DFT results

[harmonic transition-state theory on RPBE//rev-vdW-DF2] dissociation of adsorbed BN into adsorbed B and N on Ru(0001): log10(kf/s⁻¹) at 200 °C = 1.6, log10(kf/s⁻¹) at 300 °C = 3.6, log10(kf/s⁻¹) at 400 °C = 5.0, log10 of the reverse rate coefficient in s⁻¹ per surface site at 300 °C, for unit coverages of the reacting species = 1.1
[harmonic transition-state theory on optB88-vdW//rev-vdW-DF2] the reaction SiClCH3* → SiCH3* + Cl* on Mo(110) (remark: the same calculation in rev-vdW-DF2 missed its lab check on barriers; the saddle is mainly another motion than the bond's breaking): log10(kf/s⁻¹) at 200 °C = 12.6, log10(kf/s⁻¹) at 300 °C = 12.6, log10(kf/s⁻¹) at 400 °C = 12.6, log10 of the reverse rate coefficient in s⁻¹ per surface site at 300 °C, for unit coverages of the reacting species = -1.9
[harmonic transition-state theory on rev-vdW-DF2] IrO2* → IrO* + O* on Ir(111) (remark: this method missed its lab check on barriers): log10(kf/s⁻¹) at 200 °C = 6.2, log10(kf/s⁻¹) at 300 °C = 7.3, log10(kf/s⁻¹) at 400 °C = 8.1, log10 of the reverse rate coefficient in s⁻¹ per surface site at 300 °C, for unit coverages of the reacting species = 4.1
[harmonic transition-state theory on rev-vdW-DF2] breakdown of Rh(CH2CHCH2)(CH2CHCH) already adsorbed on rhodium (111) into Rh(CH2CHCH2)* and CH2CHCH* (remark: this method missed its lab check on barriers; the saddle has no imaginary mode on a rigid slab): log10(kf/s⁻¹) at 200 °C = 9.1, log10(kf/s⁻¹) at 300 °C = 9.8, log10(kf/s⁻¹) at 400 °C = 10.4, log10 of the reverse rate coefficient in s⁻¹ per surface site at 300 °C, for unit coverages of the reacting species = 12.3